r2SCAN on r2SCAN+rVV10 geometries predicts that a surface N atom (bonded to H and 3 Ti, and to Al of the adsorbate; donating an H bond to N; 0.2 Å above the adsorbate-free surface's top heavy atom) beside intact adsorbed AlEt3 on fully NH-covered TiN(111), with NH on the N sites that continue the bulk lattice (adsorbed at an areal density of 1.08/nm²) (remark: an idealized termination) has a Bader charge on N in the ground state of -1.72 e and a Bader charge on N in the core-hole state, including the charge of the hole of -1.49 e.
DFT (r2SCAN) gives the V_N–Hf_Si pair in β-Si3N4 (q = -1, N site (3 × Si, 1.73 Å)) (remark: the vacancy's electrons may be shared out unevenly) a N Bader charge averaged over 2 atoms located 3.3 Å from the center of the defect of -2.32 e, a Bader charge of one N atom 3.4 Å from the defect center of -2.31 e and a Bader charge of one Si atom 3.6 Å from the defect center of 3.08 e.
DFT (r2SCAN) gives the Ge_Al–B_Al pair in 2H-AlN (net charge -1 e) a Bader charge of one N atom 4.4 Å from the defect center of -2.41 e.
r2SCAN on r2SCAN+rVV10 geometries predicts that an N atom (in FN; bonded to F, and to Si and Ge of the surface) of reacted NF3 (split into FN (on Ge and Si), F (on Si) and F (on Ge)) on Si0.5Ge0.5(100)(2×1) surface with one chlorine atom bonded to each end of every dimer (adsorbed at an areal density of 0.82/nm²) (remark: one random arrangement of the alloy; other products may be lower; less sure, as electrons probably drifted into a level that the hole pulls down) has a Bader charge on N in the core-hole state, including the charge of the hole of -0.85 e and an increase in the adsorbate's Bader electron population with the core hole (an overestimate of the charge transfer) of 0.63.